Simulation summary

1. α-cristobalite SiO2(101) with 4.9 single silanols per nm², band of the torsion of OH bonded to Si (the 2nd highest in wavenumber of 3 such; one mode per cell) at the reacting site after the step Si-O-H* + HfCl4 → Si-O-HfCl3* + HCl (earlier: SiCl4 binds at O-H and loses Cl as HCl, then H2O replaces the grafted group's Cl with OH, releasing HCl (three times)), 1.6 nm² cell: rev-vdW-DF2 (remark: such values missed their lab check in r2SCAN+rVV10; the product may have lower forms; less sure, as it couples to atoms that were held) harmonic wavenumber 582 cm-1